Simulation summary

Formula & Space group & Functional & Lowest ω_opt(Γ) (< 0 if imaginary) [cm-1] \\
\hline
Cr4Al & I4/m & DFT-PBEsol & 231.1 \\